First-principles data

Q: What does r²SCAN ΔSCF on r²SCAN+rVV10 geometries give for an N atom (in C10H31N5Ta, which has no bond to the surface; bonded to H, 2 C and Ta) of reacted Ta(NMe2)5 (turned into C10H31N5Ta (with H from the slab, with no bond to the surface)) on Ru(0001), with a full layer of H in fcc hollows (coverage 0.99 per nm²) (remark: not checked against measurements; other products may be lower; the hole is probably overscreened in this small cell; a charge-transfer final state, so the main line may lie higher)?
A: The core-level N 1s binding-energy shift (relative to N bonded to 2 C and Ta in gaseous Ta(NMe2)5, a mean over 5 such atoms, after adding the adsorbate-free surface's work function) is 2.91 eV and the final-state (screening) part of the N 1s shift (relative to N bonded to 2 C and Ta in gaseous Ta(NMe2)5, a mean over 5 such atoms, after adding the adsorbate-free surface's work function) is -0.99 eV.